First-principles data

Q: What does r²SCAN+rVV10 give for Mn3Se2S (P-62m)?
A: The energy of formation is -0.98 eV per atom.

Task: estimate the HSE06 result for Ba1 F7 Hg1 In1 (P1).
Answer: energy of formation -2.70 eV per atom

Q: What does r²SCAN give for K2IrO4 (I4/mmm)?
A: The energy of formation is -1.22 eV per atom.

Task: estimate the PBE result for ordered Sn<sub>0.5</sub>Si<sub>0.5</sub>O<sub>2</sub> (I4<sub>1</sub>/amd).
Answer: energy of formation -2.02 eV per atom

Task: estimate the PBE result for B1 Be1 N1 O1 (P3m1).
Answer: energy of formation -1.83 eV per atom

Q: What does vdW-DF3-opt2 give for Bi1 Lu1 Se3 (Cmc2<sub>1</sub>)?
A: The energy of formation is -1.04 eV per atom.

Task: estimate the r²SCAN result for La2 S2 Se9 Y4 (Pm) (NSP calculation).
Answer: energy of formation -1.97 eV per atom

Task: estimate the PBE result for B3 Ce1 N4 (P-62c).
Answer: energy of formation -1.16 eV per atom

Task: estimate the r²SCAN result for Fe1 Li1 Se2 (P3m1).
Answer: energy of formation -0.68 eV per atom

Task: estimate the r²SCAN result for Al1 Mn4 Mo2 Ti1 (R-3m).
Answer: energy of formation -0.04 eV per atom

Task: estimate the r²SCAN+rVV10 result for B2 S2 Se1 (P2<sub>1</sub>/m).
Answer: energy of formation -0.34 eV per atom

Q: What does r²SCANh give for thallium monoiodide (Cmcm)?
A: The energy of formation is -0.78 eV per atom.
In the lab, it shows a formation enthalpy of -123.5 kJ/mol.